LAK on r2SCAN geometries run on a-GaZnO (Ga:Zn = 1:2), O atom (neighbours Ga at 1.83 Å (which has 5 O), Zn at 1.86 Å (4 O), Zn at 2.01 Å (4 O); 2.68 Å from the defect) at an O vacancy holding one H (charge -1; as H on metal; the missing O was bonded to 4 Zn; nearest metals Zn at 1.7 Å, Zn at 2.0 Å, Zn at 2.3 Å, Zn at 2.7 Å and Zn at 3.3 Å) (remark: such values missed their lab check; a learned potential made the glass; it may ionize in a larger cell; metals trap two of the electrons, and in HSE06 such forms are almost never as stable as charge +1; includes a lasting rearrangement of the glass) finished: ¹⁷O C_Q = -2.68 MHz, EFG tensor asymmetry = 0.85
DFT-r2SCAN run on amorphous 1:1:2 indium-gallium-zinc oxide, O atom (bonded to 1 In and 2 Zn; 2.83 Å from the defect) at an O vacancy holding one H (charge +1; as H on metal; the missing O was bonded to 2 Ga and 1 Zn; nearest metals Ga at 1.7 Å, Zn at 2.1 Å, Ga at 2.4 Å, Zn at 3.5 Å and Zn at 3.6 Å) (remark: not checked against measurements; a learned potential made the glass; without the cell's charged background, about 0.2 eV higher per unit of positive charge; with the core hole its sign may differ) finished: O 1s XPS binding energy shift (initial-state approximation) referenced to the mean of all O sites in the defect-free film = -0.46 eV, O 1s binding energy shift in the initial-state approximation, relative to the same atom without the defect = 0.19 eV